Simulation summary

Task: estimate the HSE06 hybrid DFT result for Ge1 O6 Si2 in C222, No. 21 (under biaxial strain of -2.25% in the (001) plane, other dimensions fixed).
Answer: computed VBM–CBM gap 6.7 eV